First-principles data

Calculations on GeSi7C8 (Pm) (on the lattice of SnSi7C8) with GGA-PBE yield a hole effective mass (harmonic mean over directions) of 0.621 mₑ.

Calculations on YSc4GaN6 (C2, monoclinic) with GGA-PBEsol yield a hole effective mass (harmonic mean over directions) of 0.382 mₑ.

With r2SCAN+D3(BJ)-ATM, we obtain for InOF (Fddd) a hole effective mass (harmonic mean over directions) of 0.827 mₑ.

Calculations on Y3In2Al3N8 (Cm) (-2.4% biaxial strain in the (001) plane) with PW91 yield a hole effective mass (harmonic mean over directions) of 0.664 mₑ.